DFT results

| Crystal | Symmetry | Functional | Result |
|---|---|---|---|
| Al₂ScInN₄ | P3m1, no. 156 | AK13 | average electron effective mass 0.43 mₑ |
| A15 wolfram | - | DFT (r2SCAN) | density of states within about 0.2 eV of the Fermi energy 0.330 states/eV per atom |